Computed values

pyridine adsorbed on bare cubic TaN(100), distorted, molecularly adsorbed at 0.65 per nm² by rev-vdW-DF2 (remark: the thin slab distorts; the surface is metastable, as it has a lower form) → shortest N(adsorbate)-Ta(surface) bond length 2.14 Å